DFT results

When Sn3S2Se4 (P3m1) (uniaxially strained by -1% along [0001]) is calculated with r2SCAN+D3(BJ), the mean transverse normal strain is 0.079 %. When Bi4Se3O4 (Amm2) (biaxial ε∥ = -1.2%, (010) plane) is calculated with DFT (PBEsol), the softest optical mode frequency at q = 0 (negative if unstable) is 36.60 cm^-1.